Simulation summary

Within DFT (LDA), H16AsP3F4 (Cm, monoclinic) is found to have an average electron effective mass of 0.61 m0.